Ba₆RhAs₂Cl₃ in C2/m, monoclinic
functional: r2SCAN+rVV10
nearest neighbours (Ba–Rh): 3.06 Å
nearest neighbours (Ba–As): 3.20 Å
nearest neighbours (Ba–Cl): 3.33 Å

Sc₄Mg in I4/mmm, tetragonal
functional: DFT (r2SCAN)
nearest neighbours (Sc–Mg): 3.20 Å
nearest neighbours (Sc–Sc): 3.24 Å

BaPt₂Sn in Pmmn, orthorhombic
functional: DFT (r2SCAN)
nearest neighbours (Pt–Sn): 2.71 Å
nearest neighbours (Ba–Pt): 3.28 Å

Ag₁₄AuTe in Amm2, orthorhombic
functional: DFT (r2SCAN)
nearest neighbours (Ag–Ag): 2.86 Å
nearest neighbours (Ag–Au): 2.93 Å
nearest neighbours (Ag–Te): 2.93 Å

Y₃ZnTe₂ in Immm, orthorhombic
functional: r2SCAN+rVV10
nearest neighbours (Y–Zn): 2.90 Å
nearest neighbours (Y–Te): 3.05 Å

MgGaTiO₄ in P4₁22, tetragonal
functional: r2SCAN+U
nearest neighbours (Ga–O): 1.87 Å
nearest neighbours (Ti–O): 2.02 Å
nearest neighbours (Mg–O): 2.06 Å

K₂LiPuCl₆ in P2₁/c, monoclinic
functional: r2SCAN+rVV10
nearest neighbours (Li–Cl): 2.53 Å
nearest neighbours (Pu–Cl): 2.71 Å
nearest neighbours (K–Cl): 3.12 Å

Mg₂Pd₈Bi in C2/m, monoclinic
functional: DFT (r2SCAN)
nearest neighbours (Mg–Pd): 2.69 Å
nearest neighbours (Pd–Pd): 2.72 Å
nearest neighbours (Pd–Bi): 2.75 Å

LaPt₄Zn₆ in P6̄m2, hexagonal
functional: DFT (r2SCAN)
nearest neighbours (Pt–Zn): 2.55 Å
nearest neighbours (La–Pt): 3.24 Å

TiBr₂ in P6₃mc, hexagonal
functional: r2SCAN+U+rVV10
nearest neighbours (Ti–Br): 2.71 Å

CeAc2CoO6 in P21/c
functional: r2SCAN+U
nearest neighbours (Co–O): 2.14 Å
nearest neighbours (Ce–O): 2.23 Å
nearest neighbours (Ac–O): 2.50 Å

NaNb₄(PO₄)₆ in R3̄, rhombohedral
functional: DFT (r2SCAN)
nearest neighbours (P–O): 1.53 Å
nearest neighbours (Nb–O): 1.99 Å
nearest neighbours (Na–O): 2.48 Å

C4H14F5N2Sc in Ibam
functional: r2SCAN+rVV10
nearest neighbours (N–H): 1.02 Å
nearest neighbours (H–C): 1.09 Å
nearest neighbours (H–F): 1.62 Å
nearest neighbours (Sc–F): 2.00 Å

Fr₂TaF₇ in C2/c, monoclinic
functional: DFT (r2SCAN)
nearest neighbours (Ta–F): 1.95 Å
nearest neighbours (Fr–F): 2.98 Å

Sc3Au4 in I4/mmm
functional: DFT (r2SCAN)
nearest neighbours (Sc–Au): 2.81 Å
nearest neighbours (Au–Au): 2.82 Å

Na3BaAs2 in Immm
functional: r2SCAN+rVV10
nearest neighbours (As–As): 2.47 Å
nearest neighbours (Na–Na): 2.85 Å
nearest neighbours (Na–As): 2.93 Å
nearest neighbours (Ba–As): 3.38 Å

Hf₄ZnIn₂ in Cmmm, orthorhombic
functional: DFT (r2SCAN)
nearest neighbours (Hf–Zn): 2.88 Å
nearest neighbours (In–In): 3.05 Å
nearest neighbours (Hf–Hf): 3.08 Å

Ba₃Tm₂ReO₉ in P3̄m1, trigonal
functional: DFT (r2SCAN)
nearest neighbours (Re–O): 1.92 Å
nearest neighbours (Tm–O): 2.12 Å
nearest neighbours (Ba–O): 2.88 Å

C₁₆H₁₆N₂O₅S in P1̄, triclinic
functional: r2SCAN+rVV10
nearest neighbours (H–N): 1.01 Å
nearest neighbours (C–H): 1.08 Å
nearest neighbours (C–O): 1.22 Å
nearest neighbours (C–C): 1.38 Å
nearest neighbours (O–S): 1.44 Å

Ag₅Ni₂F₁₂ in C2/m, monoclinic
functional: r2SCAN+U
nearest neighbours (Ni–F): 1.98 Å
nearest neighbours (Ag–F): 2.13 Å

Zr₆VSb₂ in P6̄2m, hexagonal
functional: DFT (r2SCAN)
nearest neighbours (Zr–V): 2.68 Å
nearest neighbours (Zr–Sb): 3.00 Å

PbUCl6 in P-31c
functional: r2SCAN+U
nearest neighbours (U–Cl): 2.64 Å
nearest neighbours (Pb–Cl): 2.90 Å

BaYIn in P4/nmm, tetragonal
functional: DFT (r2SCAN)
nearest neighbours (Y–In): 3.21 Å
nearest neighbours (Ba–In): 3.72 Å

NiAu₄Zn₂ in I4/mmm, tetragonal
functional: DFT (r2SCAN)
nearest neighbours (Au–Zn): 2.71 Å
nearest neighbours (Ni–Au): 2.71 Å

Zr₂RhGa₂ in P4/mbm, tetragonal
functional: DFT (r2SCAN)
nearest neighbours (Ga–Ga): 2.50 Å
nearest neighbours (Rh–Ga): 2.58 Å
nearest neighbours (Zr–Ga): 2.71 Å

CrFe₂Rh₉ in P4/mmm, tetragonal
functional: DFT (r2SCAN)
nearest neighbours (Fe–Rh): 2.66 Å
nearest neighbours (Cr–Rh): 2.67 Å
nearest neighbours (Rh–Rh): 2.67 Å

SrNiRhAl₅ in Imm2, orthorhombic
functional: DFT (r2SCAN)
nearest neighbours (Ni–Al): 2.26 Å
nearest neighbours (Rh–Al): 2.35 Å
nearest neighbours (Sr–Ni): 3.30 Å

Sc₂AuZn in Pmmn, orthorhombic
functional: DFT (r2SCAN)
nearest neighbours (Sc–Au): 2.80 Å
nearest neighbours (Sc–Zn): 2.85 Å

Sc3Pd2CuIn3 in P-62m
functional: DFT (r2SCAN)
nearest neighbours (Cu–In): 2.65 Å
nearest neighbours (Pd–In): 2.82 Å
nearest neighbours (Sc–Pd): 2.88 Å

Na₂Ca₂NpO₆ in C2/m, monoclinic
functional: DFT (r2SCAN)
nearest neighbours (Np–O): 2.04 Å
nearest neighbours (Ca–O): 2.30 Å
nearest neighbours (Na–O): 2.46 Å

K₄TlNp₃O₁₂ in Im3̄m, cubic
functional: r2SCAN+U
nearest neighbours (Np–O): 1.93 Å
nearest neighbours (Tl–O): 2.37 Å
nearest neighbours (K–O): 3.04 Å

ZrPd₅Sb in P4/mmm, tetragonal
functional: DFT (r2SCAN)
nearest neighbours (Pd–Sb): 2.70 Å
nearest neighbours (Pd–Pd): 2.82 Å
nearest neighbours (Zr–Pd): 2.82 Å